BeSnGe₂As₄ (space group I4̄2m, no. 121) was studied in PET-MAD-S 1.6 (machine-learned potential) (remark: without LO-TO splitting), where its top zone-centre optical mode equals 468 1/cm.

Within PET-OMat-S (machine-learned potential), FePdPtAu₅ (space group Pmm2, no. 25) (remark: not the ground state; without LO-TO splitting) is found to have a top zone-centre optical mode of 171 1/cm.

Within DFT (PBEsol), NiAgSn2 (space group P21/m) (remark: without LO-TO splitting) is found to have a top zone-centre optical mode of 185 1/cm.

Within DFT (PBEsol), SrTaNO₂ (space group P4mm, no. 99) (remark: without LO-TO splitting) is found to have a top zone-centre optical mode of 709 1/cm.

Zr₆RuGa₂ (space group P6̄2m, no. 189) was studied in HSEsol (remark: without LO-TO splitting), where its top zone-centre optical mode equals 221 1/cm.

Within PET-MAD-S 1.6 (machine-learned potential), Pb2Sn4BeCdTe8 (space group Fmmm) (remark: without LO-TO splitting) is found to have a top zone-centre optical mode of 214 1/cm.

NiCu10Al3 (space group P3m1) was studied in PET-OMat-S (machine-learned potential) (remark: without LO-TO splitting), where its top zone-centre optical mode equals 332 1/cm.

Within SevenNet-l3i5 (machine-learned potential), Sc₂PAlO₆ (space group R3, no. 146) (remark: without LO-TO splitting) is found to have a top zone-centre optical mode of 747 1/cm.